Simulation summary

DFT (r2SCAN) run on CaLaMgO₆Ta in P2₁, (011) surface plane finished: surface energy γ = 1.41 J/m²
r2SCAN+rVV10 run on rhombohedral K2Sn2O3 in R-3m, (0001) surface (remark: may be polar) finished: surface energy γ = 0.61 J/m²
DFT (r2SCAN) run on Br₂Cl₄SeTl₂ in I4/m, (213) surface plane finished: surface energy γ = 0.10 J/m²
DFT (r2SCAN) run on thulium nickel silicide (TmNiSi₂) in Cmcm, (131) surface plane, no spin finished: surface energy γ = 1.47 J/m²
DFT (r2SCAN) run on TiRu6P4 in P-6m2, (11-22) surface finished: surface energy γ = 2.08 J/m²
DFT (r2SCAN) run on bismuth copper oxide (BiCu₃O₆) in Cmmm, (021) surface plane finished: surface energy γ = 0.42 J/m²
DFT (r2SCAN) run on Ca₂RhAl₃ intermetallic in P6₃/mmc, (112̄0) surface plane finished: surface energy γ = 1.11 J/m²
DFT (r2SCAN) run on gadolinium indium nitride (Gd₃InN) in Pm3̄m, (211) surface plane finished: surface energy γ = 1.28 J/m²
DFT (r2SCAN) run on CoPt₃ intermetallic in Pm3̄m, (221) surface plane finished: surface energy γ = 1.97 J/m²
DFT (r2SCAN) run on PSbSr₂Zn in P6̄m2, (112̄1) surface plane finished: surface energy γ = 0.21 J/m²
DFT (r2SCAN) run on ordered Mg₀.₂₅Cd₀.₂₅Zn₀.₅O in I4̄2m, (114) surface plane finished: surface energy γ = 1.40 J/m²
DFT (r2SCAN) run on FeIr₃ intermetallic in Pm3̄m, (110) surface plane finished: surface energy γ = 2.66 J/m²
DFT (r2SCAN) run on calcium lanthanum oxide (Ca₂La₂O₅) in Cmce, (110) surface plane (remark: may be polar) finished: surface energy γ = 1.11 J/m²
DFT (r2SCAN) run on silver zinc gallium telluride (AgZnGaTe₃) in I4̄2d, (110) surface plane finished: surface energy γ = 0.28 J/m²
DFT (r2SCAN) run on Ta₃Pt₄ intermetallic in I4/mmm, (110) surface plane finished: surface energy γ = 2.00 J/m²
DFT (r2SCAN) run on Zr₆Ru₇Al₁₆ intermetallic in Fm3̄m, (110) surface plane finished: surface energy γ = 1.95 J/m²